Crystal, Symmetry, System, Theory, Remark, Result
monoclinic HfO2, P21/c, "Mg on Hf's site next to a vacancy of O, on the O site with 3 Hf neighbours at a mean 2.08 Å, net spin 0 μB at charge 0 and 1 μB at charge -1, in a metastable form at charge 0", DD-r²SCAN, the host also self-traps holes; such values missed their lab check, "classical (Franck-Condon) emission energy for radiative hole capture at charge -1 3.56 eV; vertical excitation energy from the VBM to the defect level, initial charge state 0 6.03 eV"
monoclinic ZrO2, P21/c, "As on O's site, on the O site with 3 Zr neighbours at a mean 2.09 Å, net spin 1 μB at charge +6 and 0 μB at charge +5, in a metastable form at charge +5", r²SCAN, it has rearranged away from the named sites; one charge is never the lowest (negative U); an unsure charge correction; such energies were too low in their lab check, "vertical luminescence energy for conduction-band electron capture, initial defect charge +6 2.36 eV"
Si, -, "(Au_Si + B_Si) complex, net magnetization 1 μB (q = +1), 2 μB (q = 0)", DD-r²SCAN, the spin is unsure; such values missed their lab check, "vertical luminescence energy for conduction-band electron capture, initial defect charge +1 0.83 eV; vertical photoionization energy for electron emission from charge state 0 0.98 eV; classical (Franck-Condon) emission energy for radiative hole capture at charge 0 0.17 eV; vertical excitation energy from the VBM to the defect level, initial charge state +1 0.32 eV"
alpha-Al₂O₃, -, "(La_Al + Va_O) complex, net magnetization 1 μB (q = +1), 0 μB (q = 0)", HSE, such energies were too low in their lab check, "vertical luminescence energy for conduction-band electron capture, initial defect charge +1 2.02 eV; vertical photoionization energy for electron emission from charge state 0 4.86 eV; classical (Franck-Condon) emission energy for radiative hole capture at charge 0 3.25 eV; vertical excitation energy from the VBM to the defect level, initial charge state +1 6.09 eV"